1. Ta$_{2}$AuAl (110) surface in P4mm, film thickness 6.0 Å: r2SCAN+SOC (remark: doubtful) DOS within ~0.2 eV of E$_{F}$ 0.623 states/eV per atom
2. NbGaF$_{6}$, slab cut parallel to the (001) plane, thickness t ≈ 13 Å (ordered-cell indices), Br substitution at the outermost F sites: WC VBM depth below vacuum 7.19 eV